Calculated properties

DFT-PBEsol gives C2TaTiV (R3m) a density of states within about 0.2 eV of the Fermi level of 0.418 states/eV per atom, a Drude plasma energy (mean over directions) of 2.646 eV, a Drude plasma energy (in the basal plane) of 2.658 eV, a Drude plasma energy (along c) of 2.620 eV, a resistivity times mean free path, ρλ (mean over directions) of 18.22 10⁻¹⁶ Ω m² and a resistivity times mean free path, ρλ (in the basal plane) of 17.23 10⁻¹⁶ Ω m². Experimentally, Hf (P63/mmc) has a Poisson's ratio of 0.28 (polycrystal average from elastic constants) and a longitudinal speed of sound of 3.86 km/s (ultrasonic). Experimentally, Hf (hcp, P63/mmc) has a transverse speed of sound of 2000 m/s. Experimentally, Hf (hex, P63/mmc) has a Debye temperature of 252 K. PET-OMat-S (machine-learned potential) gives hafnium (P6/mmm) an elastic constant C44 of 41.05 GPa, a Poisson's ratio (Hill average) of 0.271, a longitudinal speed of sound in a polycrystal of 3.525 km/s, a transverse speed of sound in a polycrystal of 1.975 km/s and an elastic Debye temperature of 232.7 K. WC predicts that strontium selenide (Fm-3m) (on the lattice of CaSe) has a mean electron effective mass of 0.31 electron masses. DFT (r2SCAN) gives Co6TaW (P-6m2) (remark: without LO-TO splitting) a highest zone-center phonon frequency of 314 cm⁻¹. DFT-PBEsol gives alpha-magnesium hydride (P42/mnm) an elastic constant C33 of 132.0 GPa, an elastic constant C44 of 36.48 GPa, a Poisson's ratio (Hill average) of 0.239, a longitudinal speed of sound in a polycrystal of 8.091 km/s, a transverse speed of sound in a polycrystal of 4.737 km/s and an elastic Debye temperature of 725.2 K. MACE-MPA-0 (machine-learned potential) gives ordered Sc0.5Ga0.5N (P3m1) (+2% biaxial strain in the (0001) plane, other dimensions held) an energy relative to the unstrained cell of 7.611 meV/atom and a mean in-plane stress, positive in tension of 4.538 GPa. DFT (LDA) gives hexagonal La2O3 (P-3m1) (-2.4% uniaxial strain along [0001]) (remark: doubtful) a hole mass (harmonic mean over directions) of 1.713 m_e. DFT (LDA) gives Ag2CuSn (Fm-3m) (on the lattice of LiAg2Sn) a density of states within about 0.2 eV of the Fermi level of 0.211 states/eV per atom and a mean Fermi velocity of 12.01 10⁵ m/s. Experimentally, unstrained BaS (rock salt, Fm-3m) has a band gap of 3.78 eV (indirect). HSE06@PBE predicts that rock-salt BaS (Fm-3m) (+2% biaxial strain in the (001) plane, other dimensions held) has a calculated band gap of 3.05 eV. r2SCAN+D3(BJ) gives GaNbRhRu (P4mm) a calculated band gap of 0.00 eV. In experiments on AlP (F-43m) at ambient pressure, the band gap is 2.45 eV (300 K). DFT-PBEsol predicts that zinc-blende aluminium phosphide (at 1.5 GPa) has a calculated band gap of 1.42 eV. LAK predicts that GaN3ScY (P3m1) (on the lattice of YScInN3) has a hole mass (harmonic mean over directions) of 0.657 m_e.